First-principles data

HSE06 run on Hf4AuZnN2 in P-6m2, #187, (11-20) surface plane, 4.8 Å thick film (remark: doubtful: it includes the strain energy of another functional's geometry) finished: γ_surf = 1.94 J/m^2
PBEsol run on CaLaAgTe3 in P21/m, #11, (010) surface plane, 4.3 Å thick film finished: γ_surf = 0.53 J/m^2